First-principles data

We ran r²SCAN+rVV10 on the band of the antisymmetric C-H stretch of CH3 bonded to O (2 modes per cell) at the reacting site after the step O-H* + SiMe3(OMe) → O-SiMe2(OMe)* + CH4 on amorphous SiO2 with 4.1 OH per nm² (1.5 nm² cell) (remark: such values missed their lab check in r2SCAN+rVV10; one small patch, and a learned potential made the glass; the product may have lower forms) and found that its ω_harm (intensity-weighted mean) is 3102 cm-1, its anharmonicity-corrected wavenumber (Morse model) is 2974 cm-1 and its vibrational wavenumber in the harmonic approximation with hydrogen exchanged for deuterium is 2303 cm-1.